According to DD-RSH-CAM, Cd2Zn3S2Te3 (space group #160) (+0.8% isotropic strain within the (0001) plane) has a calculated E_gap of 1.26 eV.

At the r²SCAN level, ScRuNiZn (space group #47) shows a formation energy of -0.39 eV atom⁻¹.

At the rVV10 level, VS2 (space group #166) (+0.8% isotropic strain within the (0001) plane) shows a lowest optical-branch frequency at the BZ center (negative for an imaginary mode) of 175.4 cm-1.

According to rVV10, NbSnS4 (space group #12) has a near-Fermi-level density of states (DOS, window half-width ≈ 0.4 eV) of 0.358 states/eV per atom.

At the r²SCAN level, In3GaB2Sb6 (space group #156) (remark: without LO-TO splitting) shows an ω_max(Γ) of 568 cm-1.

At the HSE level, Ta4WMoAg2 (space group #38) (remark: doubtful: it includes the strain energy of another functional's geometry) shows a formation energy of 0.20 eV atom⁻¹.

At the GGA-PBEsol level, RbCuSeTe2 (space group C2/c) shows a V/N of 29.1 Å³/atom.

At the r²SCAN level, KBrF2 (space group P63/mmc) (on the lattice of RbBrF2) shows a calculated lowest direct bandgap of 3.287 eV.